Simulation summary

## clean Mo(110) vs. SiOCH modelled as methylated a-SiO2 with 2.8 Si-CH3/nm² and 1.4 OH/nm², initial uptake of bis(ethylcyclopentadienyl)ruthenium after the inhibitor butanal (100 Pa; a full layer wherever it stays), p_precursor = 10 Pa
transition-state theory on rev-vdW-DF2//r²SCAN+rVV10 (no better than guessing on published processes) results
remark: this method missed its lab check on sticking probabilities; first steps on ideal surfaces, not a film's selectivity; one patch of a glass that a learned potential made; the slab may have a lower form; this approach missed its lab check on selectivity; uptake on Mo(110) may be too high; uptake on SiOCH may be too high
log10 uptake rate on Mo(110) minus log10 uptake rate on SiOCH at 250 °C: -11.0
log10 uptake rate on Mo(110) minus log10 uptake rate on SiOCH at 350 °C: -9.9